DFT results

## melt-quenched amorphous InGaZnO4 (quench rate 270 K/ps), H on metal at interstitial H (charge -1)
r²SCAN results
remark: such values missed their lab check, which had only other elements; a learned potential made the glass; some sites aren't minima in HSE06; some sites include a lasting rearrangement of the glass; most sites probably have a lower form
size of the quadrupole coupling C_Q of ²H (mean over the 3 sites where it's bonded to 2 Zn): 0.051 MHz